crystal, system, method, remark, "film thickness from the topmost atom of the uncoated substrate to the topmost atom of the monolayer, ignoring hydrogen [Å]"
uncoated NiAl(110) substrate, "ordered monolayer of the carboxylic acid C5H10O2 (R-COOH → RCOO* + ½ H2, R = butyl), 4.33 molecules per nm², 1 per cell", rev-vdW-DF2, this kind of calculation missed its lab check, 6.7
bare Re(0001) substrate, "ordered monolayer of the thiol C18H38S (R-SH → RS* + ½ H2, R = octadecyl), 5.08 molecules per nm², 1 per cell", rev-vdW-DF2, this kind of calculation missed its lab check, 22.3
bare Ni(111), "ordered monolayer of the thiol C11H22S (R-SH → RS* + ½ H2, R = undec-10-enyl), 4.81 molecules per nm², 1 per cell", rev-vdW-DF2, this kind of calculation missed its lab check, 13.3
adsorbate-free anatase TiO2(101), "ordered monolayer of the thiol C11H25NS (R-SH → RS* + H*, R = 11-aminoundecyl, H* on a surface anion), 2.58 molecules per nm², 1 per cell", rev-vdW-DF2, "this kind of calculation missed its lab check; protons moved, so the layer isn't quite the equation's product", 8.5
uncoated AlN(10-10) substrate, "ordered monolayer of the carboxylic acid C8H8O2 (R-COOH → RCOO* + H*, R = benzyl, H* on a surface anion), 4.32 molecules per nm², 2 per cell", rev-vdW-DF2, this kind of calculation missed its lab check, 7.5